- BaReN3 (Pbcm, No. 57): GGA-PBE net magnetic moment μ 0.0 μB per atom
- Cs3MnO4 (P21/m, No. 11): a search for the first decomposition (r2SCAN+U), in part estimated by learned potentials relative mass loss Δm/m0 for the first O2 release step 3.1 %